Calculated properties

PBE run on Co2Se3S15 in R3 finished: ΔEf = -0.07 eV per atom
r2SCAN run on K4LiTlO4 in I222 finished: ΔEf = -1.33 eV per atom
PBE run on Fe8P in R-3 finished: ΔEf = -0.11 eV per atom
HSE06 run on Pb3BeO4 in P-3 finished: ΔEf = -1.47 eV per atom
r2SCAN run on Li3PS4 in Pmn21 finished: ΔEf = -1.08 eV per atom
r²SCAN+U run on CoMnF6 in C2 finished: ΔEf = -2.46 eV per atom
r2SCAN run on TiNi2Be3 in P6/mmm, no spin finished: ΔEf = -0.41 eV per atom
r²SCAN+rVV10 run on HgSnF8 in Cmmm finished: ΔEf = -1.85 eV per atom